DFT results

Formula  Symmetry  System  measured  Theory  Remark  Result
triclinic H3P7O9 (0 0 1) surface  No. 1  alternative termination  -  DFT (r2SCAN)  perhaps lowered by a distortion  surface energy 0.0 J/m2
tetragonal ZnAl2SnP4  No. 121  -  -  hybrid DFT (HSE06)  -  calculated least direct gap 2.28 eV; calculated band gap with spin-orbit coupling 1.98 eV
rhombohedral Sc3InO6  No. 148  -  -  hybrid DFT (HSE06)  -  net magnetic moment 0.0 μB/atom
NaCl-type YH  Fm-3m  -  -  DFT (r2SCAN)  -  volume 15 Å³/atom
full-Heusler Ru2TiSi  -  -  -  r2SCAN+rVV10  -  shear modulus 153 GPa; Young's modulus 387 GPa
Y6ThSe8  Cmmm  (101) surface, slab: large  -  DFT (r2SCAN)  -  adsorption energy of H by r2SCAN -0.18 eV
LSO (Lu2SiO5)  -  -  density = 7.4 g/cm³ (Ce-activated scintillator)  DFT (r2SCAN)  -  density 7.38 g/cm³; energy above competing phases -12 meV/atom; cohesive energy 7.02 eV/atom
tetragonal Pd2Pt2Be3  No. 139  -  -  DFT (r2SCAN)  -  net magnetic moment 0.0 μB/atom
tetragonal SrGa2Te4  No. 125  -  -  r2SCAN+rVV10  -  formation energy -0.9 eV/atom
tetragonal VSiAs  No. 129  -  -  DFT (r2SCAN)  -  formation energy -0.5 eV/atom
Ag2Al2Te3Se  C2  (101) surface  -  learned potential, on a structure that it relaxed and DFT didn't  -  adsorption energy of H by a learned potential, on a structure that it relaxed and DFT didn't 0.30 eV; adsorption energy of NH3 by a learned potential, on a structure that it relaxed and DFT didn't -1.73 eV; adsorption energy of H less that of NH3 by a learned potential, on a structure that it relaxed and DFT didn't 2.03 eV
MoBe2  I4/mmm  (101) surface  -  DFT (r2SCAN)  -  work function 4.7 eV
trigonal Cs2TcO3F3  No. 156  -  -  r2SCAN+rVV10  -  formation energy -2.4 eV/atom
monoclinic Ca2Sn3O8 (1 0 0) surface  No. 12  -  -  DFT (r2SCAN)  -  surface energy 0.8 J/m2
BaNi2P4  I4/mmm  (312) surface, no spin  -  DFT (r2SCAN)  -  surface energy 0.8 J/m2
rhombohedral Ca9Sb2Te6  No. 148  -  -  r2SCAN+rVV10  -  volume 34 Å³/atom
triclinic La12BiMg3Al5Se27  No. 1  neutral Se monovacancy (VSe), Se-rich growth conditions  -  DFT (r2SCAN)  -  formation energy 3.5 eV
orthorhombic CuBS2  No. 29  -  -  DFT (r2SCAN)  -  formation energy -0.4 eV/atom
monoclinic CrWO6 (1 0 0) surface  No. 14  -  -  r2SCAN+rVV10  the crystal distorts in a learned potential  semilocal ionisation energy 8.89 eV; semilocal electron affinity 6.61 eV
rhombohedral KBa7Bi3Se3  No. 146  -  -  r2SCAN+rVV10  -  volume 39 Å³/atom
La2NiGa2  Cmcm  -  -  DFT (r2SCAN)  -  density 6.79 g/cm³; energy above competing phases 74 meV/atom; cohesive energy 4.21 eV/atom; states at Fermi level 0.61 per eV per atom
AlSi2S  P-3m1  -  -  G0W0@r2SCAN, before the exciton  -  calculated band gap by G0W0, before the exciton 1.62 eV
cubic Ti3Ta3Ru8Sn2  No. 221  -  -  r2SCAN+rVV10  -  volume 15 Å³/atom
triclinic ZrTa7V7WO40  No. 1  -  -  r2SCANh  -  volume 16 Å³/atom
Sr3SbBr3  I4132  -  -  r2SCAN+rVV10  -  shear modulus 12 GPa; Young's modulus 29 GPa
BaCeTiN3  P21/c  -  -  DFT (r2SCAN)  -  formation energy -1.6 eV/atom
monoclinic Zr3TeO8  No. 14  -  -  DFT (r2SCAN)  -  density 5.86 g/cm³; energy above competing phases 22 meV/atom; cohesive energy 6.56 eV/atom
orthorhombic ZnAl2Te4  No. 31  carriers: holes  -  hybrid DFT (HSE06)  -  hole mass in HSE06, in the lightest direction 0.28 mₑ; hole mass in HSE06, in the heaviest direction 1.02 mₑ; assured density-of-states mass of the holes in HSE06 0.54 mₑ; complexity factor of the holes in HSE06 1.0; assured complexity factor of the holes in HSE06 1.0; least vertical distance from the holes' band to the next, near its edge, in HSE06 0.10 eV
trigonal EuHf17(CN2)9N17F  No. 156  -  -  DFT (r2SCAN)  -  formation energy -1.3 eV/atom
Be2SnSiP4  I-4  -  -  DFT (r2SCAN)  -  bulk modulus 88 GPa
orthorhombic ScCo2Si  No. 63  -  -  DFT (r2SCAN)  -  formation energy -0.5 eV/atom
Y12Bi3PdSe8  C2/m  -  -  r2SCAN+rVV10  -  density 6.59 g/cm³; energy above competing phases 17 meV/atom; cohesive energy 5.29 eV/atom; states at Fermi level 0.29 per eV per atom